DFT results

monoclinic NiSbTe4 in P2/m, no. 10, ε_[100] = -0.8%, uniaxial by PBE+D3(BJ) → cell volume per atom 26 Å³/atom